Simulation summary

r2SCAN gives Ge on Zn's site in Zn2SnO4 (P4122) (on the 4a site with 6 O neighbours at a mean 2.13 Å) a Bader charge on Ge for defect charge state q = +2 of 2.50 e. r2SCAN gives substitutional germanium on the silicon site in zircon (ZrSiO<sub>4</sub>) a Bader charge on Ge for defect charge state q = 0 of 2.49 e. HSE06 gives Ge_B next to an adsorbed H atom in freestanding single-layer h-BN (remark: such sites, shapes and spins missed their lab check) a Bader charge on Ge (q = -1) of 0.56 e, a nearest-neighbor H–N distance in charge state -1 of 1.01 Å and a Bader charge on H (q = -1) of 0.44 e. r2SCAN gives substitutional germanium on the magnesium site in MgO (Fm-3m) a Bader charge on Ge for defect charge state q = +2 of 2.48 e and a Bader charge on Ge for defect charge state q = 0 of 1.22 e.